Q: What does PBE+D3(BJ) give for HfVS4 (space group C2/m)?
A: The lattice constant a is 12.69 Å, the lattice constant b is 3.413 Å and the lattice constant c is 5.926 Å.

Task: estimate the DFT (r2SCAN) result for ordered Sc0.75Al0.125In0.125N (space group Cm, monoclinic).
Answer: mean electron effective mass 0.35 m_e

Q: What does PBEsol+D3 give for the (100) surface of HgMg2SeTe2 (space group Imm2) (4.5 Å film)?
A: The computed smallest direct gap is 2.247 eV.

Task: estimate the PBE+D3 result for BaSrCl4 (space group P4/mmm).
Answer: computed widest gap near the Fermi level 5.239 eV and computed gap between filled and empty levels 5.239 eV

Task: estimate the DFT (PBE) result for ordered Na0.5Li0.5Ta0.5Nb0.5O3 (space group R3, rhombohedral).
Answer: static dielectric constant 47

Task: estimate the PBE+D3(BJ) result for PtSeTe (space group P3m1, trigonal).
Answer: formation energy -0.4 eV/atom

Q: What does DFT (PBE) give for In3BiO6 (space group R3, rhombohedral)?
A: The computed widest gap near the Fermi level is 1.825 eV and the computed gap between filled and empty levels is 1.825 eV.

Task: estimate the DFT (r2SCAN) result for B1 indium(III) nitride.
Answer: shear modulus (Hill average) 108.9 GPa, Young's modulus (Hill average) 273.3 GPa, elastic constant C11 291.7 GPa, elastic constant C12 132.7 GPa, elastic constant C44 134.4 GPa and Poisson's ratio (Hill average) 0.255

Q: What does SevenNet-0 (machine-learned potential) give for neutral antisite copper on the thallium sublattice (CuTl) in TlCu2Te2 (space group I4/mmm, tetragonal) (25-atom host supercell, chemical potentials taken from the elemental phases)?
A: The formation energy is 1.3 eV.

Q: What does DFT-LDA give for a neutral phosphorus vacancy (VP) (next to 3 B and 1 Ga) in GaBP2 (space group R3m, rhombohedral) (28-atom host supercell) (remark: doubtful)?
A: The computed widest gap near the Fermi level is 0.559 eV and the computed gap between filled and empty levels is 0.000 eV.

Task: estimate the DFT (PBEsol) result for ordered Mg0.4Zn0.6O (space group Imm2, orthorhombic).
Answer: lattice constant a 3.233 Å, lattice constant b 16.09 Å and lattice constant c 4.560 Å

Q: What does DFT (PBEsol) give for the (001) surface of MoAl12 (space group Im-3) (11.3 Å film)?
A: The work function is 4.1 eV.